DFT results

HF2⁻-induced cleavage in water of the Si-Cl bond of Si(OSiH3)2(OH)-Cl (a model cluster for SiO2 containing Cl residues), 3 further explicit waters, etchant at 1 mol/L, direct path with no adduct | PBE0-D3(BJ)/SMD//B3LYP-D4 (remark: this method missed its lab check) | Gibbs energy change ΔG for forming the prereaction complex from the separated reactants at 25 °C 18.1 kJ/mol | relative free energy of the TS (Si-F formation and Si-Cl cleavage, separated reactants = 0, 25 °C) 45.6 kJ/mol | ΔGPC relative to isolated reactants (T = 25 °C) -45.6 kJ/mol
α-aluminum oxide, vacancy on the oxygen sublattice next to aluminum-site silicon (V_O–Si_Al), charge 0, spin 1/2, about C1 symmetry, nucleus: Al with 5 O at 1.87 to 2.05 Å, 3.11 Å from the atom with the most spin | r2SCAN on HSE06 geometries (remark: this charge is never the stable one; the isotropic part lacks core polarization) | a_iso(²⁷Al) 489 MHz | ²⁷Al anisotropic hyperfine constant b (A∥ = a + 2b) 19.4 MHz
Se-site Y in free-standing 2H-MoSe2 single layer | rev-vdW-DF2 (remark: a lower bound, as the guest's own compounds aren't counted; not checked against measurements) | uncharged-defect formation energy (Mo-rich, μ_Y from bulk hcp Y) 0.46 eV | uncharged-defect formation energy (Se-rich, μ_Y from bulk hcp Y) 1.38 eV
bond scission of adsorbed AlHCl2 that gives AlCl2* and H* on ruthenium (0001) | harmonic transition-state theory on rev-vdW-DF2 (remark: this method missed its lab check on barriers) | lg(k_fwd/s⁻¹) at 200 °C 13.0 | lg(k_fwd/s⁻¹) at 300 °C 13.1 | lg(k_fwd/s⁻¹) at 400 °C 13.1 | log10 of the reverse reaction rate per site in s⁻¹ at unit coverages and 300 °C 13.0 | reactive sticking coefficient at 300 °C (log10) 0.0
F-43m InAs with [S_As] = 1.1×10²¹ cm⁻³ (6.25% of As sites), periodic array of neutral dopants, at the undoped r2SCAN+rVV10 lattice, no spin-orbit coupling | HSE06 on r2SCAN geometries (remark: not checked against measurements) | change in VBM energy due to doping, with the host atom cores as reference -0.134 eV | valence-band-edge spectral weight after doping 95 % | S contribution to the valence band maximum 2.2 % | EC(doped) − EC(undoped) with the host cores aligned -0.219 eV | spectral weight retained by the conduction band edge 98 % | S contribution to the conduction band minimum 2.8 %
amorphous multicomponent oxide with In, Ga and Zn cations in a mole ratio of 2:1:3, Zn atom (bonded to 4 O; 3.63 Å from the defect) at an O vacancy (charge 0; the missing O was bonded to 2 In, 1 Ga and 1 Zn; nearest metals In at 1.9 Å, In at 2.2 Å, Ga at 2.4 Å, Zn at 3.0 Å and Zn at 3.4 Å) | DFT (r2SCAN) (remark: such values missed their lab check; a learned potential made the glass; includes a lasting rearrangement of the glass; the sign means little, as η is near 1) | nuclear quadrupole coupling constant C_Q of ⁶⁷Zn 12.8 MHz | η (EFG) 0.90
amorphous InGaZnO4 generated with a cooling rate of 3 K/ps, Ga atom (neighbours O at 1.81, 1.83 and 1.89 Å; H at 1.65 Å; nearest metal Zn at 3.04 Å; 1.65 Å from the defect) at an O vacancy holding one H (charge +1; as H on metal; the missing O was bonded to 2 In and 1 Ga; nearest metals Ga at 1.9 Å, In at 2.0 Å, In at 2.4 Å, Ga at 3.3 Å and Zn at 3.4 Å) | LAK on r2SCAN geometries (remark: such values missed their lab check; a learned potential made the glass) | gallium-71 quadrupolar coupling C_Q -13.6 MHz | η (EFG) 0.50
polar orthorhombic (Pca21) Hf0.5Zr0.5O2 with Gd on 6.25% of the cation sites and compensating vacancies on 1.56% of the O sites, (111) film at +2% biaxial strain, one quasi-random Hf15Zr15Gd2O63 cell, uniform polarization reversal with oxygen crossing the cation planes, through Pbcm | DFT (r2SCAN) (remark: not checked against measurements) | polarisation switching barrier 165.7 meV per formula unit | energy of the polarization-reversed state with respect to the starting state, for a fixed dopant arrangement -2.1 meV per formula unit | spontaneous polarisation along c, taken as half the switched charge 71.4 μC/cm2
the gas-phase reaction Zn(MeCp)2 → Zn(MeCp) + MeCp | r2SCAN-D4//PBE0-D3(BJ) (remark: not checked against measurements) | bond strength as the dissociation enthalpy at T = 298 K 226.6 kJ/mol
the gas-phase reaction Cu(acac)(PH3) → Cu(acac) + PH3, acac: acetylacetonato | PBE0-D3(BJ) (remark: this method missed its lab check) | bond strength as the dissociation enthalpy at T = 298 K 138.7 kJ/mol | reaction entropy ΔSr (298 K, 1 bar) 124 J/(mol K)
isolated neutral Ti–Zn diatomic system, lowest electronic state found, relative to the separate atoms | scalar-relativistic r2SCAN (remark: not checked against measurements; r2SCAN's free Ti atom has a configuration that isn't the lowest in CCSD(T)) | interaction energy at a separation of 1.5 Å 10.72 eV | interaction energy at a separation of 1.6 Å 7.220 eV | interaction energy at a separation of 1.8 Å 3.115 eV | interaction energy at a separation of 2 Å 1.073 eV | interaction energy at a separation of 2.2 Å 0.071 eV | interaction energy at a separation of 2.4 Å -0.373 eV
Ir(111) surface with a 1/4 ML (2×2) oxygen overlayer in fcc hollow sites, C atom (in CH3; bonded to 3 H, and to Ir of the surface; one of 2 alike) of reacted InMe3 (split into CH3In (on Ir) and 2 × CH3 (on Ir)), coverage 0.98 per nm² | RPBE ΔSCF on r2SCAN+rVV10 geometries (remark: its lab check passed, but had no case like this; other products may be lower) | C 1s XPS peak position on a Fermi-referenced binding-energy scale calibrated with one measured line 282.91 eV
amorphous multicomponent oxide with In, Ga and Zn cations in a mole ratio of 2:1:1, In atom (bonded to 5 O; 3.38 Å from the defect) at interstitial H (charge +1; as a hydroxyl; nearest metals In at 2.6 Å, Ga at 2.6 Å, In at 2.6 Å, Ga at 2.6 Å and In at 2.9 Å) | HSE06 on r2SCAN geometries (remark: such values missed their lab check, which had only other elements; a learned potential made the glass; includes a lasting rearrangement of the glass) | ¹¹⁵In NQCC (C_Q) 210 MHz
clean Si(001)-(2×1) surface with one Ge substituted just below the reaction site, reaction SiH3CH3(g) → SiH2CH3* + H* (dissociative adsorption) at the two atoms of one dimer (bare Si and bare Si), 2.36 nm² cell | HSE06-D3(BJ)//r2SCAN+rVV10 (remark: not checked against measurements) | adsorption energy before reaction (negative if bound) -0.75 eV | reaction energy from separated reactants to product -2.43 eV
gas-phase dipolar dissociation e⁻ + BaO → Ba⁺ + O⁻ + e⁻ | B2GP-PLYP-D3(BJ)//ωB97X-D3(BJ) (remark: not checked against measurements) | thermochemical threshold Eth(0 K) 9.31 eV
silicon dangling bond with two O back-bonds and one Si back-bond near the SiO2/Si(001) interface (model no. 2), 0.9 Å into the amorphous SiO2 from interface 1, total charge 0, reaction: Si-H → bare Si + H on a nearby anion | DFT (r2SCAN) (remark: one path at one site in one model; a route with other bond changes is lower; only H's modes are counted; the same calculation in HSE06 missed its lab check) | ZPE correction to the forward barrier (H) -0.077 eV | ZPE(TS) − ZPE(initial state), D isotope -0.055 eV | zero-point energy correction to the reverse barrier for hydrogen -0.143 eV | zero-point energy correction to the reverse barrier for deuterium -0.101 eV | zero-point energy correction to the reaction energy, with hydrogen 0.066 eV | ZPE(final state) − ZPE(initial state), D isotope 0.046 eV
the gas-phase dissociation GaMe2Ph⁻ → GaMePh⁻ + CH3 | ωB97M-V//ωB97X-D3(BJ) (remark: not checked against measurements) | ΔE_diss(0 K) 2.07 eV
electron-impact fragmentation of CF3CHFCHF2 gas into the cation CF3CHFCHF⁺ and the atomic anion F⁻, parent molecule: 1,1,1,2,3,3-hexafluoropropane | r2SCAN-D4//ωB97X-D3(BJ) (remark: not checked against measurements) | thermochemical threshold Eth(0 K) 10.54 eV
layered hexagonal (held flat) ZnO with Mg on 25% of the cation sites, with the dopants filling adjacent basal planes in turn, stress-free, Zn36Mg12O48 cell | r2SCAN+rVV10 | ECN(Mg) 4.8 | mean bond length at Mg sites 2.030 Å | ECN(Zn) 4.6 | mean bond length at Zn sites 2.035 Å | ECN(O) 4.7 | mean bond length at O sites 2.034 Å
SnPdMgLi (F-43m, No. 216), r2SCAN structure | PBEsol + Boltzmann transport with a constant mean free path (remark: not checked against measurements) | transverse Lorentz-force magnetoresistance Δρ/ρ (mean over three axes, B × MFP = 100 T nm) 0.64 % | transverse Lorentz-force magnetoresistance Δρ/ρ (mean over three axes, B × MFP = 1000 T nm) 21 % | orbital magnetoresistance with field parallel to current (average of three axes, B times mean free path = 100 T nm) 0.54 % | orbital magnetoresistance with field parallel to current (average of three axes, B times mean free path = 1000 T nm) 17 %
gallium nitride, nitrogen self-interstitial next to the nitrogen self-interstitial (N_i–N_i), in its lowest form at each charge | DD-r2SCAN (remark: not checked against measurements) | relaxation volume in charge state 0 19.0 Å3 | strain derivative of the formation energy in charge state 0 under tensile biaxial strain in the (001) plane -338 meV/% | rate of change of the formation energy with uniaxial-stress tensile strain along [100], q = 0, lowest value over orientations -180 meV/% | maximum ∂E_form/∂ε over orientations, uniaxial tension along [100] with lateral relaxation, charge state 0 -16 meV/%
hydrogenated amorphous silicon nitride (a-SiN:H, 20 at.% H, Si44N62H26 supercell), one HF molecule, at one cell's bottleneck, in a ring of 7 Si and 7 N atoms, centred 0.88 Å from the nearest atom of the undisturbed glass, closest contact H to H 1.09 Å | rev-vdW-DF2 on r2SCAN+rVV10 geometries (remark: not checked against measurements; the glass is a bond-switching model; for the intact gas, which may also react with the glass) | permeation activation energy EP (maximum along the most favorable pathway through the glass, measured from the free gas) 2.37 eV | diffusion barrier (highest point on the lowest-barrier path through the glass, relative to the lowest-energy site) 3.26 eV
dissociation of adsorbed AlH(CH3)F into adsorbed Al(CH3)F and an adsorbed H atom on Al-terminated γ-TiAl(110) | harmonic transition-state theory on optB88-vdW//rev-vdW-DF2 (remark: the same calculation in rev-vdW-DF2 missed its lab check on barriers) | lg(k_fwd/s⁻¹) at 200 °C 12.6 | lg(k_fwd/s⁻¹) at 300 °C 12.7 | lg(k_fwd/s⁻¹) at 400 °C 12.7 | log10 of the reverse reaction rate per site in s⁻¹ at unit coverages and 300 °C 8.6 | reactive sticking coefficient at 300 °C (log10) 0.0
Mo(110) with half a monolayer of O adsorbed at three-fold hollows in a (2×1) pattern, surface O atom (bonded to 3 Mo, and to Al of the adsorbate; 0.1 Å above the adsorbate-free surface's top heavy atom) beside intact adsorbed AlMe3, coverage 0.89 per nm² | PBEsol ΔSCF on r2SCAN+rVV10 geometries (remark: its lab check passed, but had no case like this; at best metastable, as a reacted form is lower) | O 1s XPS peak position on a Fermi-referenced binding-energy scale calibrated with one measured line 531.03 eV
polar o-phase (Pca21) Hf0.5Zr0.5O2 (001) film with 6 layers of metal ions and vacuum on both sides, polar axis c, Hf and Zr in alternate planes, with 1 × (OH⁻ added on the positive face and H⁺ added on the negative face) per 26 Å² cell | r2SCAN+rVV10 (remark: not checked against measurements; sensitive to the arrangement of H) | vacuum level (VL) offset of the +P face with respect to the −P face 0.12 eV
the gas-phase dissociation BBr3(CO) → BBr2(CO) + Br | PBE0-D3(BJ)//ωB97X-D3(BJ) (remark: not checked against measurements) | bond dissociation energy (BDE) at 0 K 2.63 eV
α-quartz silica (P3_221, No. 154), vacancy on the oxygen sublattice next to silicon-site hafnium (V_O–Hf_Si), charge -1, spin 1/2, about C1 symmetry, nucleus: Si with 4 O at 1.58 to 1.63 Å, 3.23 Å from the atom with the most spin | PBEsol on HSE06 geometries (remark: a lower, rearranged state exists; the isotropic part lacks core polarization) | ²⁹Si isotropic hyperfine coupling constant -8.43 MHz | ²⁹Si anisotropic hyperfine parameter b (with A∥ = a + 2b) -0.85 MHz
wet-etch step in which aqueous HF2⁻ and NH4⁺ together break the Si-O bond of the SiO2 model Si(OH)F2-OSi(OH)3, 3 further explicit waters, etchant at 1 mol/L, its parts already together, associative path | r2SCAN-D4/SMD//B3LYP-D4 (remark: this method missed its lab check; in ωB97M-V/SMD it lies below a neighboring minimum, so is no barrier from that side) | Gibbs free energy change at 25 °C from the isolated reactants to the third transition state (transfer of hydrogen) -14.9 kJ/mol
monoclinic gallium(III) oxide, hydrogen interstitial next to oxygen-site fluorine (H_i–F_O), in its lowest form at each charge | DFT (r2SCAN) (remark: not checked against measurements) | lowest eigenvalue of the elastic dipole tensor in charge state 0 (positive for lattice expansion) 3.3 eV | intermediate principal elastic dipole component, charge 0 (sign convention: positive = expansive) 8.2 eV | P1 in the 0 charge state (elastic dipole principal values ordered P1 ≥ P2 ≥ P3, positive for dilatation of the crystal) 12.4 eV
amorphous Ta2O5 with 4.7 OH/nm², reaction O-H* + HfI4 → O-HfI3* + HI, 1.27 nm² cell, gas at 10 Pa | transition-state theory on optB88-vdW//r2SCAN+rVV10 (remark: r2SCAN+rVV10 missed its lab check on sticking probabilities; one patch of a glass that a learned potential made; the slab has a lower form) | log10 kr (reverse reaction, kr in s⁻¹) at 250 °C 5.3 | decadic logarithm of the reaction probability per incident molecule at 250 °C 0.0
amorphous multicomponent oxide with In, Ga and Zn cations in a mole ratio of 2:1:2, O atom (bonded to 4 In at 2.15 to 2.24 Å), defect-free, quenched sample 3 | DFT (r2SCAN) (remark: such values missed their lab check; a learned potential made the glass) | ¹⁷O QCC (C_Q) 2.41 MHz | η (EFG) 0.88
rutile-type TiO2 with 2 Y on the Ti sublattice and 2 F on the O sublattice per 8-formula-unit cell, lowest arrangement found, stress-free, space group P1, the ideal rutile cell's axes a ≤ b | PBEsol on r2SCAN+rVV10 geometries (remark: not checked against measurements; the rutile cell is partly reconstructed) | ⟨Z*aa⟩ of Ti 4.81 e | average Born dynamical charge of Ti along b 4.96 e | mean cc component of the Born effective charge tensor of Ti 6.31 e | ⟨Z*aa⟩ of Y 3.87 e | average Born dynamical charge of Y along b 4.33 e | mean cc component of the Born effective charge tensor of Y 4.21 e